With r2SCAN, we obtain for V₃B₄ in No. 71 (face: (0 1 5), rich: B) a surface energy of the most stable (015) termination in the B-rich limit of 3.21 J m⁻².